First-principles data

With HSE, we obtain for interstitial molybdenum in rhombohedral BaTiO3 (chemical potentials referenced to the elemental phases) (remark: a lower state may be missing; a hybrid suits this metal reservoir poorly; not checked against measurements) an E_form at the VBM (q = +2) of 0.21 eV, an E_form at the VBM (q = +1) of 3.37 eV and an E_form at the VBM (q = -1) of 10.77 eV.
With HSE, we obtain for H on O's site in HfO2 (space group P42/nmc) (with the pure elements as reservoirs) (remark: not checked against measurements) an E_form at the VBM (q = +1) of 0.37 eV.
With r2SCAN+rVV10 with HSE06 band edges, we obtain for interstitial Ag in 3R-MoS2 (space group R3m) (in the growth that favours it most, with chemical potentials relative to the elements of 0 eV for Ag) (remark: a lower state may be missing; not checked against measurements) an E_form at the VBM (q = +1) of 1.06 eV and a defect formation energy with EF halfway between the VBM and CBM of 1.77 eV.
Calculations on substitutional lead on the molybdenum site in 2H-MoSe2 (at the chemical-potential limit giving the lowest formation energy, Δμ(Pb) = -1.33 eV, Δμ(Mo) = -2.27 eV (elemental references)) with r2SCAN+rVV10 with HSE06 band edges (remark: not checked against measurements) yield an E_form at the VBM (q = +1) of 4.28 eV, an E_form at the VBM (q = 0) of 4.38 eV, an E_form at the VBM (q = -1) of 4.93 eV, an E_form at the VBM (q = -2) of 5.91 eV and a defect formation energy with EF halfway between the VBM and CBM of 4.24 eV.